{"compound": "Ni2PCl", "space_group": "P-4m2, tetragonal", "system": "(001) plane strained biaxially by +2%", "method": "PBE", "volume per atom [Å^3/atom]": 16}
{"compound": "lutetium aluminum selenide (LuAlSe3)", "space_group": "C2/m, monoclinic", "method": "PBE0@PBE", "theoretical bandgap energy [eV]": 2.7}